First-principles data

rhombohedral LaRhH₆ (R3̄m) by vdW-DF3-opt1 (remark: doubtful) => electron band mass 0.54 mₑ
trigonal Cs₂CuNiCl₆ (P3̄m1), using the Rb₂CuNiCl₆ cell parameters by TM => electronic density of states near the Fermi level (within about 0.2 eV) 0.491 states/eV per atom, spin polarization near the Fermi level -99.01 %, maximum site-projected spin moment 1.531 Bohr magnetons